Within DFT (r2SCAN), an O atom (bonded to 1 Ga and 2 Zn; 3.27 Å from the defect) at interstitial H (charge -1; as a hydroxyl; nearest metals Zn at 2.4 Å, Ga at 2.4 Å, Ga at 2.5 Å, Ga at 2.6 Å and In at 2.7 Å) in low-density a-InGaZnO4 model with ρ = 5.53 g·cm⁻³ (remark: such values missed their lab check; a learned potential made the glass; metals trap two of the electrons, and in HSE06 such forms are almost never as stable as charge +1; includes a lasting rearrangement of the glass) is found to have a quadrupole coupling C_Q of ¹⁷O of 4.15 MHz and a field-gradient asymmetry η of 0.25.